First-principles data

When Al₂ZnRhSr (I4mm) is calculated with r²SCAN, the density of states within about 0.2 eV of the Fermi level is 0.509 states/eV per atom.

When CdGe2SiP4 (Fmm2) is calculated with PBEsol, the density of states within about 0.2 eV of the Fermi level is 0.126 states/eV per atom, the shear modulus (Hill average) is 32.19 GPa, the Young's modulus (Hill average) is 81.56 GPa, the Poisson's ratio (Hill average) is 0.267, the longitudinal speed of sound in a polycrystal is 4.853 km/s and the transverse speed of sound in a polycrystal is 2.737 km/s.